crystal & system & functional & remark & slope of the formation energy with tensile biaxial strain in the (001) plane (charge +1, Fermi level at the valence band top) [meV/%] & slope of the formation energy with tensile strain under uniaxial stress along [100] (charge +1, Fermi level at the valence band top, minimum over orientations) [meV/%] & slope of the formation energy with tensile strain under uniaxial stress along [100] (charge +1, Fermi level at the valence band top, maximum over orientations) [meV/%] \\
\hline
corundum (Al$_{2}$O$_{3}$) & nitrogen on the oxygen site next to silicon on the aluminum site, ground-state structure at each charge state q & HSE06 & the supercell may bias an open shell's anisotropy; not checked against measurements & 88 & 14 & 46 \\